Computed values

Crystal & Symmetry & Method & Result \\
\hline
orthorhombic FeCo$_5$Rh$_2$ & Amm2 & r²SCAN & largest atomic moment 3.08 μB; magnetisation 1.71 T; size of the spin polarisation at Fermi level 68 %; lead of parallel spins over the best other order 37 meV per magnetic atom \\
rhombohedral Ba$_2$N (dibarium nitride) & R$\bar{3}$m & r²SCAN+rVV10 & net moment 0.00 μB per atom \\
rhombohedral CdGe$_3$Se$_4$ & R$\bar{3}$m & r²SCAN+rVV10 & energy of formation -0.28 eV per atom \\
hexagonal Rh$_6$GeAs$_3$ & P$\bar{6}$m2 & GGA-PBEsol & bulk modulus 189 GPa \\
triclinic K$_4$Sr$_4$BiV$_3$O$_{16}$ & P1 & r²SCAN+U & energy of formation -2.56 eV per atom \\
Co16B15 & Cm & r²SCAN & shear modulus 146 GPa; Young's modulus 376 GPa \\
La2IrAs2 & P63/mmc & r²SCAN+rVV10 & volume 24.9 Å³ per atom \\
Cu(N2)(AsF6) & P212121 & r²SCAN & volume 14.9 Å³ per atom \\